Formula & Space group & Case & Functional & Remark & Result \\
\hline
Pt3Se4 & I41/amd & Sb substituting for Pt (6-fold site), 1 in 12 & DFT (PBEsol) & - & substitution energy E_sub 1.06 eV \\
Pd2AgZn & P4/mmm, tetragonal & Va_Ag[0], 32-atom cell, from the pure elements & AM05 & doubtful: it includes the strain energy of another functional's geometry & energy of formation 1.88 eV \\
Ti3SeO8 & P1, triclinic & - & HSE06 hybrid DFT & - & computed max. energy gap near E_F 4.021 eV; computed E_LUMO − E_HOMO 4.021 eV \\
Hf4NiSn & P4/mcc, tetragonal & - & DFT (PBEsol) & - & B_0 127 GPa \\